According to revTPSS, AuAgGa4 (Pmn2_1) (remark: doubtful: the average over energy may be far from the value at the Fermi level itself, and can even change the other way) has an electronic DOS in a window of about ±0.4 eV centered on the Fermi energy of 0.324 states/eV per atom.
At the PW91 level, CsGeI2Br (Pmmm) (at 2 GPa) shows a computed direct band gap of 1.700 eV.
At the GGA-PBE level, SnSiO4 (C2) shows a computed energy band gap of 2.57 eV.
According to SevenNet-0+D3(BJ) (machine-learned potential), Cu2ScGaO4 (P-3m1) has a minimum optical phonon frequency ω_min at the Γ point (imaginary modes negative) of 36.24 cm⁻¹.
According to MACE-MPA-0 (machine-learned potential), Sr2HfMnO6 (P4/mmm) (remark: not the ground state; without LO-TO splitting) has an ω_max(Γ) of 716 cm⁻¹.
At the GGA-PBE level, AgFeO2 (Cmcm) (ε_[100] = +3%, uniaxial) shows a frequency of the highest optical mode at Γ in the computed cell of 583.9 cm⁻¹, a maximum spin magnetic moment on a single atom of 3.644 μ_B and an E(ε) − E(0) of 4.668 meV per atom.
According to PW91, WSn2 (P6_422) has a computed energy band gap of 0.00 eV.
At the GGA-PBEsol level, CaLi9Co2 (P6/mmm) shows a lattice parameter a of 9.133 Å, a c lattice constant of 2.856 Å, a density of 1.774 g/cm³ and a nearest-neighbor distance averaged over all atoms of 2.624 Å.
According to r²SCAN, TaNbAsP (Imm2) (ε_biax = -1.2% in the (010) plane) has a volume of 16.4 A^3/atom.
According to PET-OMat-S (machine-learned potential), an ultrathin sheet of Sb4Se5S (uniaxial ΔL/L0 = -0.8% along the in-plane direction orthogonal to a shortest lattice vector) has an E(ε) − E(0) of 0.061 meV per atom and a σ2D (uniaxial, tensile positive) of -0.086 N/m.
According to DFT-LDA, cubic perovskite CsCdF3 (under biaxial strain of -2.4% in the (001) plane, other dimensions fixed) (remark: doubtful) has a reciprocal of the direction-averaged inverse hole effective mass of 0.876 m_0.
According to r²SCAN, Cu2AgF4 (Cmmm) has a magnetic moment of 0.14 μ_B/atom.